Calculated properties

H2 adsorbed on a full inhibitor layer of ethanol (bound by EtOH + OH* → C2H5O* + H2O; 4.5 per nm²) on m-ZrO2(-111) hydroxylated with 4.5 bridging OH nm⁻² (1.33 nm² supercell) was studied in transition-state theory on HSE06-D3(BJ)//r2SCAN+rVV10 (remark: r2SCAN+rVV10 missed its lab check on layers' densities and losses), where its log10 of the rate constant of molecular desorption in s⁻¹ (150 °C) equals 12.9 and its log10 of the rate constant of molecular desorption in s⁻¹ (450 °C) equals 13.2. Within transition-state theory on rev-vdW-DF2//r2SCAN+rVV10, tricarbonyl(trimethylenemethane)ruthenium adsorbed on a full inhibitor layer of 3-hexyne (bound by hexyne → C6H9* + ½ H2; 3.0 per nm²) on pristine Pt(111) (1.67 nm² supercell) (remark: not checked against measurements; with estimated vibrations) is found to have a log10 of the rate constant of molecular desorption in s⁻¹ (150 °C) of 12.4. Within transition-state theory on optB88-vdW//r2SCAN+rVV10, H2 adsorbed on a full inhibitor layer of HCOOH (bound by HCOOH → CHO2* + ½ H2; 7.2 per nm²) on pristine Mo(110) (1.54 nm² supercell) (remark: r2SCAN+rVV10 missed its lab check on layers' densities and losses) is found to have a log10 of the rate constant of molecular desorption in s⁻¹ (150 °C) of 12.7, a log10 of the rate constant of molecular desorption in s⁻¹ (250 °C) of 12.8, a log10 of the rate constant of molecular desorption in s⁻¹ (350 °C) of 12.8 and a log10 of the rate constant of molecular desorption in s⁻¹ (450 °C) of 12.9. H2 adsorbed on amorphous WO3 with 4.1 OH per nm² (a model of tungsten's native oxide), carrying the product of O-H* + Ru(acac)3 → O-Ru(acac)2* + Hacac (1.46 nm² supercell) was studied in transition-state theory on HSE06-D3(BJ)//r2SCAN+rVV10 (remark: not checked against measurements; one patch of a glass that a learned potential made; the precursor's own reaction is doubtful), where its log10 of the rate constant of molecular desorption in s⁻¹ (450 °C) equals 13.1. HfCl4 adsorbed on a full inhibitor layer of octylphosphonic acid (bound by OctPO3H2 + NH2* → PC8H18O3* + NH3; 4.3 per nm²), less one molecule per cell, on amorphous Si3N4 with 4.3 NH2 and 4.3 NH per nm² (1.16 nm² cell) was studied in transition-state theory on ωB97M-V//r2SCAN+rVV10 (remark: not checked against measurements; one patch of a glass that a learned potential made; the reference layer relaxed to a lower form; the slab has a lower form; with estimated vibrations), where its log10 of the rate constant of molecular desorption in s⁻¹ (150 °C) equals 12.8. H2 adsorbed on amorphous HfO2 with 6.7 OH per nm² after the reaction O-H* + MoCp2H2 → O-MoH(C5H5)2* + H2 (1.19 nm² supercell) was studied in transition-state theory on r2SCAN+rVV10 (remark: not checked against measurements; one patch of a glass that a learned potential made; the reference surface relaxed to a lower form), where its log10 of the rate constant of molecular desorption in s⁻¹ (450 °C) equals 13.1. HfCl4 adsorbed on a full inhibitor layer of butylsilane (bound by SiH3(nBu) → SiC4H10* + H2; 6.3 per nm²), less one molecule per cell, on bare Ru(0001) (1.57 nm² cell) was studied in transition-state theory on optB88-vdW//r2SCAN+rVV10 (remark: not checked against measurements; the reference layer relaxed to a lower form; with estimated vibrations), where its log10 of the rate constant of molecular desorption in s⁻¹ (150 °C) equals 11.5, its log10 of the rate constant of molecular desorption in s⁻¹ (250 °C) equals 12.5 and its log10 of the rate constant of molecular desorption in s⁻¹ (350 °C) equals 13.1. Within transition-state theory on rev-vdW-DF2//r2SCAN+rVV10, MoOF4 adsorbed on a full inhibitor layer of acetylacetone (enol) (bound by Hacac + OH* → C5H7O2* + H2O; 3.6 per nm²), less one molecule per cell, on amorphous Al2O3 with 7.2 OH per 100 Å² of surface (1.11 nm² supercell) (remark: not checked against measurements; one patch of a glass that a learned potential made; the slab has a lower form; with estimated vibrations) is found to have a log10 of the rate constant of molecular desorption in s⁻¹ (250 °C) of 8.9, a log10 of the rate constant of molecular desorption in s⁻¹ (400 °C) of 10.9 and a log10 of the rate constant of molecular desorption in s⁻¹ (550 °C) of 12.1. Si3H8 adsorbed on hydrogen-passivated Si0.5Ge0.5(100)-(2×1) surface with a single H on every dimer atom (1.22 nm² supercell) was studied in transition-state theory on HSE06-D3(BJ)//r2SCAN+rVV10 (remark: not checked against measurements; one random arrangement of the alloy), where its log10 of the rate constant of molecular desorption in s⁻¹ (150 °C) equals 10.0, its log10 of the rate constant of molecular desorption in s⁻¹ (250 °C) equals 11.3, its log10 of the rate constant of molecular desorption in s⁻¹ (350 °C) equals 12.2 and its log10 of the rate constant of molecular desorption in s⁻¹ (450 °C) equals 12.8. Within transition-state theory on optB88-vdW//r2SCAN+rVV10, triethylaluminium adsorbed on a full inhibitor layer of butanethiol (bound by BuSH → C4H9S* + ½ H2; 6.1 per nm²) on bare W(110) (1.48 nm² cell) (remark: not checked against measurements; with estimated vibrations) is found to have a log10 of the rate constant of molecular desorption in s⁻¹ (150 °C) of 10.8, a log10 of the rate constant of molecular desorption in s⁻¹ (250 °C) of 12.1 and a log10 of the rate constant of molecular desorption in s⁻¹ (350 °C) of 12.9. Within transition-state theory on optB88-vdW//r2SCAN+rVV10, tricarbonyl(1,3-cyclohexadiene)ruthenium adsorbed on a full inhibitor layer of ethanol (bound by EtOH → C2H5O* + ½ H2; 6.7 per nm²) on bare TiN(100) slab (1.78 nm² supercell) (remark: not checked against measurements; its electronic state is in doubt; with estimated vibrations) is found to have a log10 of the rate constant of molecular desorption in s⁻¹ (150 °C) of 12.2. Within transition-state theory on r2SCAN+rVV10, HfCl4 adsorbed on a full inhibitor layer of butanethiol (bound by BuSH → C4H9S* + ½ H2; 5.9 per nm²), less one molecule per cell, on bare Cu(100) (1.01 nm² cell) (remark: not checked against measurements; the adsorbed precursor has a lower state, perhaps behind a barrier; the reference layer relaxed to a lower form; with estimated vibrations) is found to have a log10 of the rate constant of molecular desorption in s⁻¹ (150 °C) of 12.6. Mo(CO)6 adsorbed on (2×1)-reconstructed Si(100) with each dimer capped by one NH2 and one H (NH2 groups all on the same side of the row) (1.18 nm² supercell) was studied in transition-state theory on r2SCAN+rVV10 (remark: not checked against measurements), where its log10 of the rate constant of molecular desorption in s⁻¹ (150 °C) equals 12.4. Tetrakis(dimethylamido)hafnium adsorbed on a full inhibitor layer of aniline (bound by aniline → C6H6N* + ½ H2; 3.9 per nm²) on bare cubic TaN(100), distorted (1.54 nm² cell) was studied in transition-state theory on rev-vdW-DF2//r2SCAN+rVV10 (remark: not checked against measurements; its electronic state is in doubt; the ideal slab's distortion is peculiar to this cell; with estimated vibrations), where its log10 of the rate constant of molecular desorption in s⁻¹ (150 °C) equals 12.6. H2 adsorbed on AlN(0001), with NH2 on three in four of the top Al atoms and NH3 on the rest, carrying the product of N-H* + Ru(acac)2(CO)2 → N-Ru(acac)(CO)2* + Hacac (1.00 nm² supercell) was studied in transition-state theory on ωB97M-V//r2SCAN+rVV10 (remark: not checked against measurements; the polar slab has an unscreened field; the precursor's own reaction is doubtful), where its log10 of the rate constant of molecular desorption in s⁻¹ (150 °C) equals 12.9, its log10 of the rate constant of molecular desorption in s⁻¹ (250 °C) equals 13.0, its log10 of the rate constant of molecular desorption in s⁻¹ (350 °C) equals 13.0 and its log10 of the rate constant of molecular desorption in s⁻¹ (450 °C) equals 13.0. Within transition-state theory on rev-vdW-DF2//r2SCAN+rVV10, tricarbonyl(trimethylenemethane)ruthenium adsorbed on a full inhibitor layer of butanethiol (bound by BuSH → C4H9S* + H*; 0.7 per nm²) on dried a-SiO2 with strained, exposed Si sites and 1.4 free OH/nm² (1.45 nm² supercell) (remark: not checked against measurements; one patch of a glass that a learned potential made; the slab has a lower form; with estimated vibrations) is found to have a log10 of the rate constant of molecular desorption in s⁻¹ (150 °C) of 12.1.